First-principles data

Calculations on In on Hf's site next to Lu on Hf's site in monoclinic HfO2 [P21/c] (net spin 1 μB at charge -1 and 0 μB at charge -2, in a metastable form at charge -2) with r2SCAN (remark: one charge is never the lowest (negative U); the pair isn't bound at some charges; the host also self-traps holes; such energies were too low in their lab check) yield a vertical photoionisation energy for hole release from charge state -1 of 1.09 eV.
Calculations on a Sb substitutional on N in AlN (aluminium nitride) (spin-polarized, total moment 0 μB at charge state 0 and 1 μB at charge state -1) with DD-r²SCAN (remark: such values missed their lab check) yield an E_abs for electron photoemission to the conduction band from q = -1 (vertical) of 2.00 eV and a vertical emission energy for recombination of a valence band hole with the defect in charge state -1 of 4.65 eV.
Calculations on a Mo substitutional on In adjacent to an In monovacancy in bixbyite diindium trioxide (at In sites with 6 O neighbors (average 2.19 Å) and 6 O neighbors (average 2.19 Å), spin moment 0 μB in the +2 charge state and 1 μB in the +1 charge state, with the +1 charge state in a metastable structure) with DD-r²SCAN (remark: one charge is never the lowest (negative U); such values missed their lab check) yield an E_abs for electron photoemission to the conduction band from q = +1 (vertical) of 2.25 eV.
Calculations on an O self-interstitial in hexagonal lanthanum sesquioxide [P-3m1, No. 164] (spin magnetic moments of 0 and 1 μB in charge states 0 and -1, respectively, metastable in charge state -1) with HISS (remark: one charge is never the lowest (negative U); such values missed their lab check) yield an E_abs for electron photoemission to the conduction band from q = -1 (vertical) of 1.34 eV.
With r2SCAN, we obtain for Hf on Y's site in cubic Y2O3 [Ia-3] (on the Y site with 6 O neighbours at a mean 2.28 Å, net spin 0 μB at charge +1 and 1 μB at charge 0, in a metastable form at charge +1) (remark: such energies were too low in their lab check) an E_abs for electron photoemission to the conduction band from q = 0 (vertical) of 1.56 eV.
With r2SCAN, we obtain for a Rh substitutional on Hf in HfZrO4 (hafnium zirconate) [Pc, No. 7] (spin magnetic moments of 1 and 0 μB in charge states -2 and -3, respectively, metastable in charge state -3) (remark: a lower electronic state was found; such energies were too low in their lab check) an E_abs for electron photoemission to the conduction band from q = -3 (vertical) of 1.98 eV.
With DD-r²SCAN, we obtain for S on O's site in β-Ga2O3 [C2/m] (on the O site with 3 Ga neighbours at a mean 1.91 Å, net spin 1 μB at charge +3 and 0 μB at charge +2) (remark: one charge is never the lowest (negative U); the host also self-traps holes; such values missed their lab check) a vertical photoionisation energy for hole release from charge state +3 of 2.50 eV.
With r2SCAN, we obtain for Ge on Si's site next to Ti on Si's site in 4H-SiC [P63mc] (on the hexagonal site of Si and the quasi-cubic site of Si, net spin 0 μB at charge 0 and 1 μB at charge -1) (remark: the pair isn't bound at some charges; one charge would lose its carrier to a band; such energies were too low in their lab check) an E_abs for electron photoemission to the conduction band from q = -1 (vertical) of 0.21 eV and a vertical emission energy for recombination of a valence band hole with the defect in charge state -1 of 2.40 eV.
With DD-r²SCAN, we obtain for In on Al's site in alpha-Al2O3 [R-3c] (net spin 0 μB at charge 0 and 1 μB at charge -1) (remark: one charge is never the lowest (negative U); such values missed their lab check) an E_abs for electron photoemission to the conduction band from q = -1 (vertical) of 3.18 eV and a vertical emission energy for recombination of a valence band hole with the defect in charge state -1 of 6.97 eV.
Calculations on a Sb substitutional on Al in rhombohedral lanthanum aluminium oxide [R-3c, No. 167] (spin-polarized, total moment 0 μB at charge state +2 and 1 μB at charge state +1) with HSE06 (remark: one charge is never the lowest (negative U); such energies were too low in their lab check) yield an E_abs for electron photoemission to the conduction band from q = +1 (vertical) of 2.20 eV and a vertical emission energy for recombination of a valence band hole with the defect in charge state +1 of 3.27 eV.
With HISS, we obtain for a Ga substitutional adjacent to a Te substitutional in Si (elemental silicon) (spin-polarized, total moment 0 μB at charge state +1 and 1 μB at charge state 0) (remark: depends on the cell's size; such values missed their lab check) an E_abs for electron photoemission to the conduction band from q = 0 (vertical) of 0.07 eV, a vertical emission energy for recombination of a valence band hole with the defect in charge state 0 of 1.34 eV and a vertical photoionisation energy for hole release from charge state +1 of 1.39 eV.
Calculations on a P substitutional on Si adjacent to a Si monovacancy in zinc blende SiGe (ordered alloy, total magnetic moment 1 μB for q = -2 and 0 μB for q = -3) with HSE06 (remark: the same atoms are lower as another defect; such energies were too low in their lab check) yield an E_abs for electron photoemission to the conduction band from q = -3 (vertical) of 0.17 eV and a vertical emission energy for recombination of a valence band hole with the defect in charge state -3 of 0.92 eV.
With DD-r²SCAN, we obtain for B on C's site next to interstitial H in C [Fd-3m] (net spin 0 μB at charge 0 and 1 μB at charge -1) (remark: the pair isn't bound at some charges; such values missed their lab check) an E_abs for electron photoemission to the conduction band from q = -1 (vertical) of 2.94 eV and a vertical emission energy for recombination of a valence band hole with the defect in charge state -1 of 2.64 eV.